Simulation summary

We ran PBEsol on SrCuAs (I41md) and found that its DOS within ~0.2 eV of E_F is 0.187 states/eV per atom, its Voigt–Reuss–Hill shear modulus is 40.28 GPa, its Hill Young's modulus E_H is 100.4 GPa, its elastic stiffness coefficient c11 is 120.2 GPa, its elastic stiffness coefficient c12 is 29.79 GPa and its elastic stiffness coefficient c13 is 36.40 GPa. When CdNbF6 (Fm-3m) is calculated with PBEsol (remark: without LO-TO splitting), the highest Γ-point phonon frequency is 648 cm^-1. We ran PBEsol on La3RuPb (Pm-3m) (with the lattice vectors of La3RuSn) and found that its bulk modulus is 60 GPa. When NaAlSiSe4 (I-4) is calculated with optB88-vdW, the calculated band-gap energy is 2.55 eV. We ran AM05 on BaYCu2Ga2 (P-3m1) and found that its DOS within ~0.2 eV of E_F is 0.690 states/eV per atom. We ran rev-vdW-DF2 on HfZr3STe7 (P3m1) (under 4.5 GPa pressure) and found that its V/N is 25.9 Å³ per atom. When indium(III) antimonide (C2/m) is calculated with PBEsol, the DOS within ~0.2 eV of E_F is 0.545 states/eV per atom and the mean Fermi speed is 11.01 10⁵ m/s. We ran r2SCAN+D3(BJ) on Bi3S4 (R-3m) (+1.6% biaxial strain parallel to (0001)) and found that its DOS within ~0.2 eV of E_F is 0.332 states/eV per atom, its energy difference ΔE with respect to the unstrained lattice is 3.951 meV/atom and its average in-plane stress (tensile positive) is 1.565 GPa.